compound	space group	case	method	calculated band gap [eV]
rhombohedral AlCu₂Ca	R3̄m	with the lattice vectors of BaCu₂Al	HSE12s	0.00